At the r2SCAN on r2SCAN+rVV10 geometries level, the reaction Si-F + HBr → Si-Br + HF of one molecule with one Si-F bond in fluorosilicate glass (SiOF) with 7% F (modelled as Si36F8O68) (at one 1.57 Å bond picked as typical, with the attacked Si bonded to 1 F and 3 O, and the leaving F to 1 Si) (remark: the same calculation in r2SCAN+rVV10 missed its lab check on reaction energies; the glass is a bond-switching model) shows an overall reaction energy from the separated molecule and glass to the reacted glass and gaseous by-product (negative if exothermic) of 0.96 eV.

According to rev-vdW-DF2, an adlayer of tmm on Ru(10-15) (1.35 nm² cell, tmm: trimethylenemethane) (remark: lies above a mixture of thinner and denser layers in rev-vdW-DF2) has a Φ(θ = 2.2 nm⁻²) of 4.23 eV and an average Bader charge per adsorbate at a coverage of 2.2 nm⁻² of -0.48 e.

According to RPBE//rev-vdW-DF2, the reaction N2* → 2 N* on Ru/Si-terminated CsCl-type RuSi(110) (remark: a much lower path may exist) has an energy barrier for the surface reaction from the adsorbed initial state of 3.06 eV and an apparent activation energy relative to the gas-phase reactant of 2.93 eV.

According to r2SCAN+rVV10, polar orthorhombic (Pca21) HfO2 ((011) film at -3% biaxial strain, uniform polarization reversal through the tetragonal structure) (remark: this method missed its lab check; real films switch at far lower fields) has an E_c,int from the path's maximum slope, forward direction of 18.0 MV/cm and an E_c,int from the path's maximum slope, backward direction of 18.1 MV/cm.